MACE-MPA-0 (machine-learned potential) predicts that rhombohedral NbTaLiNaO6 (space group R3) has a shear modulus (Hill average) of 56.51 GPa, a Young's modulus (Hill average) of 142.3 GPa, an elastic constant C11 of 182.3 GPa, an elastic constant C12 of 49.30 GPa, an elastic constant C13 of 56.79 GPa and an elastic constant C33 of 195.1 GPa.
EAM (force field) gives monoclinic Ni4CoFe3 (space group Pm) a shear modulus (Hill average) of 52.86 GPa, a Young's modulus (Hill average) of 141.3 GPa, a highest zone-centre vibration of the computed cell of 296.6 cm⁻¹ and an energy of mixing from Fe3Co5 and Fe3Ni5 in the Amm2 structure of 0.787 meV/atom.
PET-OMat-S (machine-learned potential) gives orthorhombic AgNaK4Cl6 (space group Cmmm) a shear modulus (Hill average) of 9.22 GPa, a Young's modulus (Hill average) of 23.55 GPa, a highest zone-centre vibration of the computed cell of 198.7 cm⁻¹, a Poisson's ratio (Hill average) of 0.278, a longitudinal speed of sound in a polycrystal of 3.561 km/s and a transverse speed of sound in a polycrystal of 1.975 km/s.
PET-OMat-S+D3(BJ) (machine-learned potential) gives monoclinic InAl7P2As2Sb4 (space group Cm) a shear modulus (Hill average) of 31.99 GPa, a Young's modulus (Hill average) of 82.11 GPa, a highest zone-centre vibration of the computed cell of 403.8 cm⁻¹ and an energy of mixing from In4PAsSb2 and Al4PAsSb2 in the Pm structure of 11.32 meV/atom.